{"formula": "SiO2 film on Si3N4", "case": "N atom (bonded to 3 Si at 1.67 to 1.79 Å; 3.3 Å from the defect's centre; 4.1 Å into the amorphous Si3N4 from the interface) at a Si dangling bond (backed by three N) with B in place of the Si (charge 0; 6.6 Å into the amorphous Si3N4 from the interface) in a stack", "xc": "DFT-HSE06", "remark": "one small model of the interface", "IAO-derived net atomic charge q(N) in the ground state [e]": -1.12}